aqueous cleavage of the Si-O bond of Si(CH2Cl)(OH)2-OSiH3 (a cluster model of a low-k film or a silane's monolayer) by OH⁻, explicit solvation by 3 further H2O, 1 mol dm⁻³ etchant, by an associative mechanism by DLPNO-CCSD(T)/CBS//B3LYP-D4 plus ωB97M-V/SMD solvation (remark: this method missed its lab check) -> Gibbs energy change ΔG for forming the prereaction complex from the separated reactants at 25 °C -11.6 kJ/mol, ΔG‡(TS1) vs. separated reactants (Si–O formation + H transfer, 25 °C) 44.5 kJ/mol, G(adduct intermediate) − G(separated reactants) at 25 °C 5.5 kJ/mol, Gibbs free energy change ΔG on going from the separated reactants to the second TS (Si–O scission) at 25 °C 31.0 kJ/mol, ΔGPC relative to isolated reactants (T = 25 °C) -12.6 kJ/mol
loss of Cl⁻ from ReOCl on gas-phase electron attachment to leave neutral ReO by CCSD(T)//ωB97X-D3(BJ) (remark: not checked against measurements; some of this molecule's thresholds have a large triples correction; a ground state's spin is unsure; lacks the spin-orbit correction) -> 0 K thermochemical threshold energy 0.97 eV